At the PBEsol ΔSCF on r2SCAN+rVV10 geometries level, a surface As atom (bonded to 2 Ga and In, and to Mo of the adsorbate; 0.4 Å below the adsorbate-free surface's top heavy atom) beside intact adsorbed MoO2Cl2 on bare (110) face of In0.5Ga0.5As (θ = 0.69 nm⁻²) (remark: its lab check passed, but had no case like this; the alloy is an ordered stand-in; its calibration, in a metal, may not carry over) shows an As 3d5/2 BE (vs. E_vac of the adsorbate-free surface, one-point calibration to experiment) of 45.92 eV.

At the r2SCAN+rVV10 level, a Sn atom (in Cl2Sn; bonded to 2 Cl, and to 2 Si and 2 Ti of the surface) of reacted SnCl4 (split into Cl2Sn (on Si and Ti) and 2 × Cl (on Ti)) on bare TiSi2 (001) substrate (C54 phase) (θ = 0.64 nm⁻²) (remark: the thin slab distorts; the surface is metastable, as it has a lower form; other products may be lower) shows a Sn–Cl bond length of 2.81 Å, a distance from adsorbate Sn to the bonded surface Si atom of 2.72 Å, a distance from adsorbate Sn to the bonded surface Ti atom of 3.39 Å and a height above the topmost non-hydrogen atom of the adsorbate-free surface of 2.3 Å.

At the ωB97X-D3(BJ) level, the gas-phase reaction GeH3I + HI → GeH2I2 + H2 shows a molar reaction entropy Δ_rS at T = 298 K and p = 1 bar of -22.3 J/(mol K) and a ZPE correction to ΔH_rxn of -5.1 kJ mol⁻¹.

At the r2SCAN+rVV10//rev-vdW-DF2 level, the reaction Al(CH3CH(CH2)CH3)2* + RuF5* → Al(CH3CH(CH2)CH3)2F* + RuF4* on Al/Ru-terminated RuAl(110) (remark: the same calculation in rev-vdW-DF2 missed its lab check; a lower minimum lies just before the saddle; the slab's lower magnetic state isn't used) shows an activation energy relative to the separately adsorbed reactants of 0.36 eV.

At the RPBE at r2SCAN's lattice level, the Al_La-V_O complex in A-type lanthanum oxide (charge +1, at a 6-fold site of O, C1 but nearly Cs symmetry, local vibrational mode: the 2nd highest of 4, mainly a stretch of O-Al) (remark: its lab check passed, but had no case like this) shows a vibrational frequency in the harmonic approximation of 644 1/cm.

At the r2SCAN+rVV10//rev-vdW-DF2 level, the reaction SiCH3* + H* → CH4* + Si* on Si-terminated tetragonal MoSi2(112) precovered with 14.5 O per nm² (slab area 1.24 × 10⁻¹⁴ cm² per cell) (remark: not checked against measurements; the surface itself rearranges; the layer rearranges into a higher form than its reference, and a lower one may exist; the layer has a lower arrangement that the search missed; may include a further rebuilding of the surface) shows an energy of reaction with all species adsorbed separately of 0.13 eV.

According to DD-PBE0 on HSE06 geometries, the Si_Hf-V_Hf complex in hafnium silicate (I4_1/amd, no. 141) (charge -1, spin 1/2, about C1 symmetry, nucleus: Hf with 8 O at 2.08 to 2.30 Å, 4.24 Å from the atom with the most spin) has a Voronoi atomic spin population ρ of 0.000 electrons.

At the r2SCAN level, an In atom (bonded to 5 O and 1 H; to 6 O without the defect; 2.37 Å from the defect) at an O vacancy holding two H (charge +2; as one H on metal and a hydroxyl; the missing O was bonded to 2 In and 2 Zn; nearest metals Zn at 1.9 Å, In at 2.2 Å, In at 2.5 Å, Zn at 2.6 Å and Ga at 3.3 Å) in amorphous In-Ga-Zn oxide (In:Ga:Zn = 1:1:2) (remark: such values missed their lab check, which had only other elements; a learned potential made the glass) shows a ¹¹⁵In quadrupolar coupling constant C_Q of 143 MHz and an asymmetry η_Q of the quadrupole coupling tensor of 0.64.

At the optB88-vdW//rev-vdW-DF2 level, the reaction Mo(CH2CHCH2)Cp(CO)2* → Mo(cyclo[CCHCHCHCH])(CH2CHCH2)(CO)2* + H* on Mo(111) (remark: this method puts whole depositions too far uphill) shows an energy of reaction with all species adsorbed separately of -0.13 eV.

According to HSE06 + one-dimensional multiphonon theory, V_Ti in antiferrodistortive strontium titanate (spin magnetic moments of 1 and 0 μB in charge states -1 and -2, respectively, metastable in charge state -2) (remark: one charge is never the lowest (negative U); depends on the cell's size; may include a distortion of the host itself; other routes probably dominate; such values missed their lab check badly, and real capture can be far faster) has an electron capture cross section by direct multiphonon emission at 300 K for the defect in charge state -1 of 1.1e-16 cm², an electron capture cross section by direct multiphonon emission at 150 K for the defect in charge state -1 of 1.6e-16 cm², an electron capture cross section by direct multiphonon emission at 450 K for the defect in charge state -1 of 8e-17 cm², an electron capture coefficient C_n at 300 K by direct multiphonon capture, initial charge state -1 of 1.2e-09 cm³/s and a thermal activation energy of σ_n near 300 K, electron capture at q = -1 of -0.02 eV.

According to RPBE, a single Cu adatom on Ti(0001) (remark: the same calculation in r2SCAN+rVV10 missed its lab check on barriers) has an activation energy for adatom hopping along the easiest direction of 0.028 eV.

At the r2SCAN level, an O atom (bonded to 1 In and 2 Ga; 3.87 Å from the defect) at an O vacancy with one H 2.3 Å away (charge -1; as H on metal; the missing O was bonded to 1 In, 1 Ga and 1 Zn; the metals nearest to the vacant site are Ga at 1.6 Å, In at 1.8 Å, Zn at 2.6 Å, Zn at 2.9 Å and Ga at 3.4 Å) in non-crystalline In–Ga–Zn oxide with [In]:[Ga]:[Zn] = 2:1:1 (remark: such values missed their lab check; a learned potential made the glass; metals trap two of the electrons, and in HSE06 such forms are almost never as stable as charge +1) shows a ¹⁷O quadrupolar coupling constant C_Q of 4.95 MHz and an asymmetry η_Q of the quadrupole coupling tensor of 0.22.

At the r2SCAN+rVV10 level, zinc-doped ZrO2 in the polar Pca2_1 phase, Zn on 3.12% of cation sites with compensating V_O on 1.56% of O sites (ε_xx = ε_yy = +2% referred to the polar phase's (001) plane, this phase's own lowest-energy orientation, one SQS realization, Zr31ZnO63) shows an average Bader charge per Zn atom of 1.36 e, an average Bader charge per Zr atom of 2.69 e and an average Bader charge per O atom of -1.34 e.

According to HSE06, Ru interstitial inside the layer of free-standing monolayer 2H-WS2 (remark: the same atoms are lower as another defect; such sites, shapes and spins missed their lab check) has a net spin magnetic moment (q = +1) of 1 μ_B, a shortest Ru–S interatomic distance at charge +1 of 2.20 Å, a net Bader charge of Ru in the +1 charge state of 0.25 e, a net spin magnetic moment (q = 0) of 2 μ_B, a shortest Ru–S interatomic distance at charge 0 of 2.21 Å and a net Bader charge of Ru in the 0 charge state of 0.26 e.

At the LC-ωPBE-D3(BJ)/SMD//B3LYP-D4 level, the wet-etch step in which aqueous HF2⁻ and NH4⁺ together break the Si-N bond of the SiCN model Si(CH3)(NH2)2-NHSiH3 (3 extra explicit H2O, [preassociated etchant] = 1 M, associative mechanism) (remark: this method missed its lab check; the change with temperature is unreliable; probably overstates the barrier, as another protonated group would leave first; another path, with a much lower barrier, may be taken instead; ωB97M-V's Si-N barriers are far below those from measured etch rates) shows a lg(k/s⁻¹) per bond from Eyring theory at 80 °C and c(preassociated etchant) = 1 mol/L of 7.1.

According to TASK on r2SCAN geometries, beryllium-doped 4H-SiC (P6_3mc) containing 1.3×10²¹ cm⁻³ of substitutional Be_C (2.78% of that sublattice) (neutral dopant in a periodic supercell, quasi-cubic site with 4 Si neighbors, undoped r2SCAN lattice parameters, 3m site symmetry, without SOC) (remark: not checked against measurements; another form is close in energy, and other methods may prefer it; the valence band edge is ill-defined) has a theoretical mean energy of the second-lowest minority-spin impurity band in the gap above the valence band edge of 1.41 eV, a theoretical minimum of the second-lowest minority-spin dopant-induced band in the gap relative to the valence band maximum of 1.05 eV, a theoretical top of the second-lowest minority-spin impurity band in the band gap, measured from the valence-band maximum of 2.12 eV, an occupation of the second-lowest minority-spin in-gap impurity band of 9 %, a Be-projected weight of the second-lowest minority-spin IB in the gap of 25 % and a 2nd-lowest minority-spin in-gap IB weight on Be's neighbors of 35 %.

According to HSE06 on r2SCAN geometries, an In atom (bonded to 4 O at 2.06 to 2.11 Å) in non-crystalline In–Ga–Zn oxide with [In]:[Ga]:[Zn] = 3:1:1 (sample 8, generated by quenching, no defect introduced) (remark: such values missed their lab check, which had only other elements; a learned potential made the glass) has a ¹¹⁵In quadrupolar coupling constant C_Q of -115 MHz.

At the rev-vdW-DF2 level, an ordered monolayer of C6H6O (R-OH → RO* + ½ H2, R = phenyl) on clean silver (111) surface (4.63 molecules/nm², 2 per cell) (remark: not checked against measurements) shows a per-molecule reaction energy ΔE_r (from the uncoated surface and gaseous reactant, ΔE_r < 0 favorable) of -0.20 eV, a reaction energy per unit area relative to the uncoated surface and gas-phase molecules (negative = favorable) of -0.9 eV/nm² and a φ (uncoated substrate) of 4.78 eV.

At the r2SCAN level, the B_Si-P_Si complex in zincblende silicon carbide (3C polytype, charge 0, Cs symmetry, atom: the defect's B, with 4 C as neighbours) shows an on-site IFC along the stiffest principal axis (rest of the lattice fixed) of 16.3 eV/Å², a second-largest eigenvalue of the single-atom Hessian (all other atoms frozen) of 16.0 eV/Å² and an on-site force constant along the softest direction (all other atoms fixed) of 13.4 eV/Å².

According to r2SCAN+rVV10, the removal of one surface atom as MgBr2(g) on pristine MgO(100) after adsorption of 2.8 HBr/nm² (periodic surface cell, 1.41 nm² in area) (remark: not checked against measurements; a rebuilt layer, which a real surface needn't reach; an upper bound) has a removal energy at the easiest site found, with any ligands taken from the surface of 2.57 eV.

At the binary-encounter-Bethe (BEB) theory on G0W0 levels//ωB97X-D3(BJ) level, gaseous Ti(OH)4 (name: tetrahydroxotitanium) (remark: not checked against measurements) shows a peak total electron-impact ionisation cross-section of 11.9 Å² and an energy of the electron-impact ionisation cross-section maximum of 92 eV.

At the HSE06 (partly with r2SCAN force constants) + T-matrix and Boltzmann transport level, C_Se in zincblende zinc selenide (N_defect = 1e20 cm^-3, charge state -2, free-carrier scattering omitted) (remark: the same calculation in r2SCAN missed its lab check on dopants that give free carriers) shows an avg. phonon-defect scattering rate (ΔM only, f = 0.5 THz) of 0.018 ns⁻¹, an avg. phonon-defect scattering rate (ΔM only, f = 1 THz) of 0.32 ns⁻¹, an avg. phonon-defect scattering rate (ΔM only, f = 1.5 THz) of 1.8 ns⁻¹, an avg. phonon-defect scattering rate (ΔM only, f = 2 THz) of 7.9 ns⁻¹ and an avg. phonon-defect scattering rate (ΔM only, f = 3 THz) of 27 ns⁻¹.

At the r2SCAN+rVV10 level, the band of the symmetric Ga-C stretch of CH3 bonded to Ga (mixed with the Ga-O stretch of O bonded to Ga and Si; motion of the slab's own bonds; 2 modes per cell) at the reacting site after the step O-SiMe3* + GaMe3 → O-GaMe2* + SiMe4 (earlier: SiMe3(NMe2) binds at O-H and loses NMe2 as HNMe2) on α-cristobalite SiO2(101) slab bearing 4.9 single silanols (≡Si-OH) per square nanometer of surface (computational cell 1.6 nm² in area) (remark: the product may have lower forms; less sure, as it couples to atoms that were held) shows a contribution of the assigned motion to the band of 49 %.

According to r2SCAN+rVV10, one H2O molecule in amorphous Na2Si2O5 (at one cell's lowest site, centred 1.88 Å from the nearest atom of the undisturbed glass, closest contact H to O 1.55 Å, at rest) (remark: a learned potential made the glass; bonds of the glass change; for the intact gas, which may also react with the glass) has a QTAIM charge of the molecule of -0.08 e, a bond length (maximum over the molecule's bonds) of 1.011 Å, a greatest distance moved by any atom of the glass of 1.96 Å, an energy cost of deforming the glass of 0.41 eV and a strain energy remaining after removal of the gas of 0.11 eV.